| formula | space group | system | theory | remark | result | measured |
|---|---|---|---|---|---|---|
| Au7Cu2In2 | No. 71 | +3% biaxial strain in (001), no Poisson relaxation | DFT-PBEsol | - | calculated band gap 0.00 eV | - |
| KCd2Hg2Sb3 | R-3m | - | rSCAN | - | calculated band gap 0.00 eV | - |
| Ir3Ni | No. 166 | - | DFT (r2SCAN) | - | mean density of states in a window of roughly ±0.2 eV centred on EF 1.055 states/eV per atom; avg. Fermi velocity vF 4.797 10⁵ m/s; spin polarisation in the vicinity of the Fermi level -20.41 %; maximum spin magnetic moment on a single atom 0.566 Bohr magnetons | - |
| Heusler Cu2MnSn | - | all spins aligned parallel | TM | - | net magnetic moment μ 0.96 μ_B/atom | Cu2MnSn (L21, Fm-3m): saturation moment per atom = 1.03 μB (spontaneous magnetisation at 4.2 or 5 K) |
| FePtPdNi5 | P4/mmm | - | DFT-PBEsol | doubtful | MAE per atom (> 0 for easy axis) -0.079 meV per atom; MAE per unit volume (positive for easy-axis anisotropy) -1.085 MJ/m³ | - |
| K6Fe2O5 | No. 8 | +0.8% uniaxial deformation along [001] | DFT (r2SCAN) | - | volume per atom 19.9 Å³/atom | - |
| MgZn3S3Te | No. 160 | - | DFT (r2SCAN) | - | mh* (harmonic average over directions) 0.418 mₑ | - |
| Ca5Ir3S12 | No. 189 | +1.6% uniaxial deformation along [1-100] | optB88-vdW | - | calculated band gap 0.00 eV | - |
| C10H14O4Pt | No. 2 | - | rVV10 | doubtful | mh* (harmonic average over directions) 2.335 mₑ | - |
| SrNiPdSn | No. 187 | - | hybrid DFT (HSE06) | doubtful: it includes the strain energy of another functional's geometry | heat of formation -0.59 eV atom⁻¹ | - |
| PtCu | No. 5 | -3.6% biaxial strain in (100), no Poisson relaxation | DFT-PBEsol | - | total energy per atom referenced to zero strain 65.91 meV per atom; average in-plane normal stress (+ tensile, − compressive) -23.97 GPa | - |
| L10 AuCu | No. 123 | ε_biax = -1.5% in the (100) plane | DFT (LDA) | - | mean density of states in a window of roughly ±0.2 eV centred on EF 0.303 states/eV per atom; avg. Fermi velocity vF 10.99 10⁵ m/s | - |
| Co4CP | No. 70 | - | hybrid DFT (HSE06) | - | calculated band gap 0.00 eV | - |
| As4S3Te3 | - | sheet, in-plane strain: +3%, biaxial | DFT-PBEsol | doubtful | valence band maximum below the vacuum level 6.07 eV | - |
| Ti2WPt3 | No. 156 | at a pressure of 12 GPa | DFT (r2SCAN) | doubtful | volume per atom 14.9 Å³/atom | - |
| Y4ZrN5 | No. 87 | - | BEEF-vdW | - | mean density of states in a window of roughly ±0.2 eV centred on EF 0.152 states/eV per atom | - |